Computed values

hexagonal Ir₃Zr₅ [P6₃/mcm, hexagonal]
functional: r2SCAN
stiffness matrix element C11: 257 GPa
stiffness matrix element C12: 159 GPa
stiffness matrix element C13: 122 GPa
stiffness matrix element C33: 214 GPa
stiffness matrix element C44: 48.5 GPa